First-principles data

When a Zn atom (bonded to 4 O; 3.81 Å from the defect) at an O vacancy holding one H (charge -1; as H on metal; the missing O was bonded to 4 Zn; nearest metals Zn at 1.8 Å, Zn at 1.8 Å, Zn at 2.0 Å, Zn at 2.2 Å and Ga at 3.1 Å) in amorphous oxide of Ga and Zn in the atomic ratio 1:2 is calculated with r²SCAN (remark: such values missed their lab check; a learned potential made the glass; it may ionize in a larger cell; metals trap two of the electrons, and in HSE06 such forms are almost never as stable as charge +1), the ⁶⁷Zn NQCC (C_Q) is -4.1 MHz and the η (EFG) is 0.67.
When a Zn atom (neighbours O at 1.83, 1.85 and 1.88 Å; nearest metal Zn at 2.79 Å; 2.27 Å from the defect) at an O vacancy (charge +2; the missing O was bonded to 2 In and 2 Zn; nearest metals Zn at 2.3 Å, Zn at 2.4 Å, In at 2.5 Å, In at 2.6 Å and Zn at 2.9 Å) in amorphous In-Zn oxide (In:Zn = 1:3) is calculated with HSE06 on r2SCAN geometries (remark: such values missed their lab check; a learned potential made the glass), the ⁶⁷Zn NQCC (C_Q) is 63.8 MHz and the η (EFG) is 0.19.
When a Zn atom (bonded to 4 O; 2.44 Å from the defect) at an O vacancy holding two H (charge +2; as one H on metal and a hydroxyl; the missing O was bonded to 4 In; nearest metals In at 2.2 Å, In at 2.2 Å, In at 2.5 Å, Zn at 3.0 Å and In at 3.1 Å) in amorphous In-Ga-Zn oxide (In:Ga:Zn = 2:1:3) is calculated with HSE06 on r2SCAN geometries (remark: such values missed their lab check; a learned potential made the glass; includes a lasting rearrangement of the glass), the ⁶⁷Zn NQCC (C_Q) is -22.4 MHz.
We ran r²SCAN on a Zn atom (bonded to 4 O; 3.44 Å from the defect) at an O vacancy with one H 3.8 Å away (charge -1; as H on metal; the missing O was bonded to 1 In, 1 Ga and 2 Zn; the metals nearest to the vacant site are Zn at 1.6 Å, In at 1.6 Å, Zn at 2.1 Å, Zn at 2.4 Å and Ga at 2.9 Å) in amorphous phase of In-Ga-Zn-O with 1:1:4 cation stoichiometry (remark: such values missed their lab check; a learned potential made the glass; it may ionize in a larger cell; metals trap two of the electrons, and in HSE06 such forms are almost never as stable as charge +1; the sign means little, as η is near 1) and found that its ⁶⁷Zn NQCC (C_Q) is -23.3 MHz and its η (EFG) is 0.90.
We ran LAK on r2SCAN geometries on a Zn atom (bonded to 4 O at 1.83 to 2.07 Å) in amorphous oxide of In and Zn in the atomic ratio 1:2 (melt-quench model no. 6, without defects) (remark: such values missed their lab check; a learned potential made the glass) and found that its ⁶⁷Zn NQCC (C_Q) is -28.6 MHz.
We ran LAK on r2SCAN geometries on a Zn atom (bonded to 4 O at 1.93 to 2.08 Å) in amorphous oxide of In and Zn in the atomic ratio 1:1 (melt-quench model no. 6, without defects) (remark: such values missed their lab check; a learned potential made the glass) and found that its ⁶⁷Zn NQCC (C_Q) is -20.5 MHz.
We ran LAK on r2SCAN geometries on a Zn atom (bonded to 4 O; 3.65 Å from the defect) at an O vacancy holding one H (charge +1; as H on metal; the missing O was bonded to 4 Zn; nearest metals Zn at 1.8 Å, Zn at 2.1 Å, Zn at 2.7 Å, Zn at 2.8 Å and Ga at 3.5 Å) in amorphous phase of In-Ga-Zn-O with 1:3:6 cation stoichiometry (remark: such values missed their lab check; a learned potential made the glass) and found that its ⁶⁷Zn NQCC (C_Q) is 25.6 MHz.
When a Zn atom (bonded to 4 O; 3.36 Å from the defect) at interstitial H (charge -1; as a hydroxyl; nearest metals Zn at 2.3 Å, Ga at 2.5 Å, Ga at 3.1 Å, Zn at 3.4 Å and Ga at 3.4 Å) in amorphous oxide of Ga and Zn in the atomic ratio 2:1 is calculated with HSE06 on r2SCAN geometries (remark: such values missed their lab check; a learned potential made the glass; metals trap two of the electrons), the ⁶⁷Zn NQCC (C_Q) is -24.8 MHz.
When a Zn atom (with a share of the trapped electrons; neighbours O at 2.00, 2.02 and 2.07 Å; nearest metal In at 2.60 Å; 4.19 Å from the defect) at interstitial H (charge -1; as a hydroxyl; nearest metals Zn at 2.4 Å, In at 2.6 Å, Ga at 2.6 Å, In at 2.7 Å and In at 2.9 Å) in amorphous In-Ga-Zn oxide (In:Ga:Zn = 3:1:1) is calculated with HSE06 on r2SCAN geometries (remark: such values missed their lab check; a learned potential made the glass; metals trap two of the electrons, and in HSE06 such forms are almost never as stable as charge +1; includes a lasting rearrangement of the glass; the sign means little, as η is near 1), the ⁶⁷Zn NQCC (C_Q) is -17.9 MHz and the η (EFG) is 0.91.
When a Zn atom (bonded to 4 O; 3.76 Å from the defect) at an O vacancy (charge 0; the missing O was bonded to 1 In and 3 Zn; nearest metals Zn at 1.7 Å, Zn at 1.9 Å, Zn at 2.0 Å, In at 2.6 Å and Zn at 3.1 Å) in amorphous oxide of In and Zn in the atomic ratio 1:5 is calculated with LAK on r2SCAN geometries (remark: such values missed their lab check; a learned potential made the glass; it may ionize in a larger cell), the ⁶⁷Zn NQCC (C_Q) is 14.8 MHz.
When a Zn atom (bonded to 4 O; 3.64 Å from the defect) at interstitial H (charge -1; as a hydroxyl; nearest metals Zn at 2.4 Å, In at 2.8 Å, In at 2.9 Å, In at 3.0 Å and In at 3.1 Å) in amorphous oxide of In and Zn in the atomic ratio 2:1 is calculated with r²SCAN (remark: such values missed their lab check; a learned potential made the glass; metals trap two of the electrons, and in HSE06 such forms are almost never as stable as charge +1; the sign means little, as η is near 1), the ⁶⁷Zn NQCC (C_Q) is -22.0 MHz and the η (EFG) is 0.94.
When a Zn atom (bonded to 4 O; 3.88 Å from the defect) (the lower in coupling of 2 such) at an O vacancy (charge 0; the missing O was bonded to 4 Zn; nearest metals Zn at 1.5 Å, Zn at 1.5 Å, Zn at 1.9 Å, Zn at 2.4 Å and Zn at 3.4 Å) in amorphous oxide of Ga and Zn in the atomic ratio 1:5 is calculated with LAK on r2SCAN geometries (remark: such values missed their lab check; a learned potential made the glass), the ⁶⁷Zn NQCC (C_Q) is -13.3 MHz.
When a Zn atom (bonded to 4 O; to 5 O without the defect; 2.73 Å from the defect) at interstitial H (charge +1; as a hydroxyl; nearest metals Ga at 2.4 Å, In at 2.6 Å, Zn at 2.7 Å, Ga at 2.9 Å and Zn at 3.4 Å) in amorphous InGaZnO$_{4}$ with a low mass density of 5.24 g cm⁻³ is calculated with LAK on r2SCAN geometries (remark: such values missed their lab check; a learned potential made the glass), the ⁶⁷Zn NQCC (C_Q) is 14.8 MHz.